{"formula": "orthorhombic Ni5Pt2Fe", "sg": "Cmmm, orthorhombic", "case": "neutral O_i center, 32-atom cell", "xc": "HSE06", "largest spin moment on one atom [μB]": 3.563}
{"formula": "monoclinic CoBa2Si2O7", "xc": "PBEsol+SOC", "largest spin moment on one atom [μB]": 2.535, "largest orbital moment on one atom, in size [μB]": 0.166}
{"formula": "(11-20) trigonal MoCrCN surface", "sg": "P-3m1, trigonal", "case": "5.5 Å film", "xc": "r²SCAN+rVV10", "remark": "doubtful: differences from other cells or methods may come from unequal k-meshes, smearings or other settings", "largest spin moment on one atom [μB]": 2.009}
{"formula": "monoclinic SnFeLaCaO6", "sg": "Pc, monoclinic", "xc": "r²SCAN+rVV10", "remark": "not the ground state", "largest spin moment on one atom [μB]": 4.061}
{"formula": "monoclinic Mn2MgCl6", "sg": "C2/m, monoclinic", "xc": "r2SCAN", "remark": "not the ground state", "largest spin moment on one atom [μB]": 4.567}
{"formula": "(001) scheelite-type VErO4 surface", "case": "5.5 Å film", "xc": "HISS", "largest spin moment on one atom [μB]": 2.960}
{"formula": "(110) monoclinic NbVO4 surface", "sg": "C2/m, monoclinic", "case": "3.7 Å film", "xc": "HSE06", "largest spin moment on one atom [μB]": 1.624}
{"formula": "monoclinic CrClBr2", "sg": "C2/m, monoclinic", "case": "atomically thin sheet, 2 layers", "xc": "LDA", "largest spin moment on one atom [μB]": 3.017}
{"formula": "monoclinic CuFrCl3", "sg": "C2/c, monoclinic", "xc": "PBEsol", "largest spin moment on one atom [μB]": 0.509}
{"formula": "tetragonal Ba3SiO5", "sg": "I4/mcm, tetragonal", "case": "Nb_Si center, 1 in 4", "xc": "r2SCAN", "remark": "doubtful", "largest spin moment on one atom [μB]": 0.200}
{"formula": "Zn4CdMgO6", "case": "thin (100)-oriented layer, about 13 Å thick ({001} on the underlying tetragonal axes), with Ni for the outermost Zn", "xc": "HSE06", "largest spin moment on one atom [μB]": 1.745}
{"formula": "orthorhombic V2Ni3O8", "sg": "Cmce, orthorhombic", "case": "F_O center (site 2 of 3), 1 in 16", "xc": "r²SCAN+rVV10", "largest spin moment on one atom [μB]": 1.648}
{"formula": "tetragonal CrOF3", "sg": "P4_1, tetragonal", "xc": "r2SCAN", "largest spin moment on one atom [μB]": 0.927}
{"formula": "(100) tetragonal TaHfVO6 surface", "sg": "P4_2nm, tetragonal", "case": "9.5 Å film", "xc": "r2SCAN", "largest spin moment on one atom [μB]": 1.586}
{"formula": "trigonal Nb2SrBa3O9", "sg": "P-3m1, trigonal", "case": "Re_Nb center, 16.7% Re", "xc": "PBEsol", "remark": "doubtful: differences from other cells or methods may come from unequal k-meshes, smearings or other settings", "largest spin moment on one atom [μB]": 0.826}
{"formula": "orthorhombic CoAuNa4O5", "sg": "Cmcm, orthorhombic", "xc": "r²SCAN+rVV10", "largest spin moment on one atom [μB]": 2.807}
{"formula": "(010) monoclinic Fe2P2O7 surface", "sg": "C2/m, monoclinic", "case": "4.0 Å film", "xc": "HLE16", "largest spin moment on one atom [μB]": 3.577}
{"formula": "VSiO3", "case": "thin (001)-oriented layer, about 10 Å thick (on the ordered crystal's own axes), with Se for the outermost O", "xc": "HSE06", "largest spin moment on one atom [μB]": 2.381}
{"formula": "orthorhombic NpI3", "sg": "Cmcm, orthorhombic", "xc": "TM", "largest spin moment on one atom [μB]": 3.957}
{"formula": "monoclinic ZrFeBr6", "sg": "C2/m, monoclinic", "case": "Te_Br center (site 2 of 2), 1 in 24", "xc": "LDA", "remark": "doubtful: the run may have ended in a false, metastable or unconverged electronic or spin state", "largest spin moment on one atom [μB]": 3.351}
{"formula": "triclinic Zr2CuNaF11", "sg": "P-1, triclinic", "xc": "r2SCAN", "largest spin moment on one atom [μB]": 0.813}
{"formula": "TiVO3", "sg": "R3c", "xc": "LAK", "largest spin moment on one atom [μB]": 2.170}
{"formula": "NiC2O4", "sg": "P21/c", "xc": "PBEsol+SOC", "remark": "not the ground state", "largest spin moment on one atom [μB]": 1.605, "largest orbital moment on one atom, in size [μB]": 0.147}
{"formula": "tetragonal NbNiO4", "sg": "I4_1md, tetragonal", "xc": "optB88-vdW", "largest spin moment on one atom [μB]": 0.774}
{"formula": "triclinic VMnMgP2O8F2", "sg": "P-1, triclinic", "case": "neutral Va_P center, 30-atom cell", "xc": "HSE06", "remark": "doubtful: the result may have an error that comes from the set-up or the analysis", "largest spin moment on one atom [μB]": 3.195}
{"formula": "cubic NbSi26C27", "sg": "F-43m, cubic", "xc": "HSE06", "remark": "doubtful", "largest spin moment on one atom [μB]": 0.166}
{"formula": "trigonal Cu2TiF8", "sg": "P-3m1, trigonal", "xc": "r2SCAN", "largest spin moment on one atom [μB]": 0.829}
{"formula": "SrV3O8", "sg": "C2/m", "case": "(100) surface, 4.3 Å film", "xc": "r²SCAN+rVV10", "largest spin moment on one atom [μB]": 0.423}
{"formula": "zircon-type CrEuO4", "xc": "HISS", "largest spin moment on one atom [μB]": 5.969}
{"formula": "cubic CoUBa2O6", "sg": "Fm-3m, cubic", "xc": "HSE06", "largest spin moment on one atom [μB]": 2.641}
{"formula": "Mg5MnS6", "sg": "C2/m", "xc": "r²SCAN+rVV10", "largest spin moment on one atom [μB]": 4.495}
{"formula": "Cu4CrSe4", "sg": "I-42m", "xc": "HSE12", "largest spin moment on one atom [μB]": 3.055}